Calculations on O vacancy with added N near the amorphous Al₂O₃/amorphous InGaZn₄O₇ interface (0.4 Å into the amorphous Al2O3 from interface 2) with HISS (remark: one site in one model; the same calculation in HSE06 missed its lab check) yield a +1/-1 trap level above the valence band edge of amorphous InGaZn₄O₇ of 2.04 eV.
Calculations on O vacancy near the amorphous HfO₂/amorphous InGaZn₄O₇ interface (4.0 Å into the amorphous InGaZn4O7 from interface 2, at a site bonded to 1 Ga + 2 Zn) with TASK (remark: one site in one model; the glass itself may hold the carrier; includes a wider rearrangement of the stack; not converged with the cell's size; a lower structure may be missing; the same calculation in HSE06 missed its lab check) yield a +2/0 trap level above the valence band edge of amorphous InGaZn₄O₇ of 1.79 eV.